r2SCAN+U gives CrVMo2O6 (R-3) a net magnetization of 0.00 Bohr magnetons per atom.
r2SCAN+U predicts that K2MnAuBr6 (P21/c) has a net magnetization of 0.40 Bohr magnetons per atom.
r2SCAN gives C2Ta2V (R3m, no. 160) a net magnetization of 0.00 Bohr magnetons per atom.
r2SCAN predicts that IrLi2O4 (P2/c, no. 13) has a net magnetization of 0.40 Bohr magnetons per atom.
r2SCAN+rVV10 gives BaNiO2 (Cmcm, no. 63) a net magnetization of 0.00 Bohr magnetons per atom.
r2SCAN+rVV10 predicts that CaSe7O15 (Pm) has a net magnetization of 0.00 Bohr magnetons per atom.
r2SCAN+rVV10 gives diamond cubic Si a net magnetization of 0.00 Bohr magnetons per atom.
r2SCAN gives Ba2GaO5Y (Imma, no. 74) a net magnetization of 0.00 Bohr magnetons per atom.